Within HSE06+D3(BJ), hexagonal Sb2Te (+1% equibiaxial strain in (0001)) is found to have a calculated energy gap of 0.00 eV.
Ti6RhNi [No. 200] was studied in HSE, where its atomic volume equals 15.1 Å³/atom.